Calculated properties

## SrPbTi2O6 (P4/mmm), +2% biaxial strain in the (001) plane
r²SCAN+rVV10 results
remark: doubtful
harmonic mean of the directional hole effective masses: 1.689 m_0